{"compound": "PtNiF2", "space_group": "R-3m", "system": "+2.4% biaxial strain parallel to (0001)", "method": "r²SCAN+rVV10", "volume per atom [Å³/atom]": 15}
{"compound": "Ba4PtAg", "space_group": "C2/m", "method": "r²SCAN", "Ag-site bond length averaged over the 6 nearest neighbours [Å]": 3.323}
{"compound": "NiAg2Cu4", "space_group": "R3m", "method": "PET-OMat-S (machine-learned potential)", "remark": "without LO-TO splitting", "highest phonon wavenumber at q = 0 (without LO–TO splitting) [cm-1]": 256}
{"compound": "CSe", "space_group": "Pnma", "method": "LDA", "remark": "doubtful", "hole eff. mass (directional harmonic avg.) [m_0]": 6.913}